According to r2SCAN meta-GGA, Pt$_{3}$S$_{2}$Se$_{2}$Te$_{2}$ in #8 (remark: doubtful: it includes the strain energy of another functional's geometry) has a formation energy from the elements of -0.39 eV per atom. According to DFT-LDA, SnMgLi$_{2}$Se$_{4}$ in #7 (remark: doubtful: it includes the strain energy of another functional's geometry) has a formation energy from the elements of -0.92 eV per atom. According to PET-OMat-S (machine-learned potential), Cs$_{2}$AsP$_{2}$ in #12 has a formation energy from the elements of -0.46 eV per atom. At the PET-OMat-S (machine-learned potential) level, Zn$_{3}$Mg$_{2}$SSe$_{4}$ in #44 shows a formation energy from the elements of -0.94 eV per atom.